DFT results

cubic K₄MgU₃O₁₂ (space group Im3̄m) by r²SCAN -> mean Bader charge (K) 0.86 e, mean Bader charge (Mg) 1.78 e, mean Bader charge (U) 2.98 e, mean Bader charge (O) -1.18 e